Simulation summary

Calculations on Zn₃Fe₄ (I4/mmm) with r2SCAN meta-GGA (remark: doubtful) yield a single-crystal elastic constant C11 of 137.3 GPa, a single-crystal elastic constant C12 of 147.7 GPa, a single-crystal elastic constant C13 of 102.0 GPa, a single-crystal elastic constant C33 of 163.1 GPa and a single-crystal elastic constant C44 of 77.70 GPa.